- alpha-quartz SiO2, Sb(Si) center, charge 0, spin 1/2, about C1 symmetry, nucleus: O with 1 Si at 1.62 Å and 1 Sb at 1.97 Å, 1.97 Å from the atom with the most spin: hybrid DFT (HSE06) smallest-magnitude principal value of the ¹⁷O hyperfine tensor -58.7 MHz, ¹⁷O principal hyperfine coupling constant (middle by magnitude) -58.9 MHz, largest-magnitude principal value of the ¹⁷O hyperfine tensor -182 MHz, core-polarisation term of the isotropic ¹⁷O HFCC 33.4 MHz
- HfO2 (Pca21), vacancy of Hf next to a vacancy of O, charge -3, spin 1/2, on the O site with 3 Hf at a mean 2.10 Å, about C1 symmetry, nucleus: O with 3 Hf at 2.05 to 2.16 Å, 2.11 Å from the atom with the most spin: hybrid DFT (HSE06) (remark: the electron may be partly the host's own) smallest-magnitude principal value of the ¹⁷O hyperfine tensor -7.46 MHz, ¹⁷O principal hyperfine coupling constant (middle by magnitude) -7.86 MHz, largest-magnitude principal value of the ¹⁷O hyperfine tensor -12.0 MHz, core-polarisation term of the isotropic ¹⁷O HFCC 0.49 MHz
- alpha-Al2O3, H(i)–H(i), charge -1, spin 1/2, about C1 symmetry, nucleus: O with 4 Al at 1.86 to 1.98 Å and 1 H at 2.04 Å, 2.04 Å from the atom with the most spin: hybrid DFT (HSE06) (remark: this charge is never the stable one) smallest-magnitude principal value of the ¹⁷O hyperfine tensor -28.9 MHz, ¹⁷O principal hyperfine coupling constant (middle by magnitude) -29.0 MHz, largest-magnitude principal value of the ¹⁷O hyperfine tensor -56.4 MHz, core-polarisation term of the isotropic ¹⁷O HFCC 6.74 MHz
- InGaZnO4 (P2/m), Li(Zn) center, Ga and Zn ordered in rows, charge +1, spin 1, about C1 symmetry, nucleus: O with 1 Li at 1.95 Å and 3 In at 2.14 to 2.16 Å, 2.83 Å from the atom with the most spin: hybrid DFT (HSE06) smallest-magnitude principal value of the ¹⁷O hyperfine tensor 1.38 MHz, ¹⁷O principal hyperfine coupling constant (middle by magnitude) -6.18 MHz, largest-magnitude principal value of the ¹⁷O hyperfine tensor -11.1 MHz, core-polarisation term of the isotropic ¹⁷O HFCC 5.52 MHz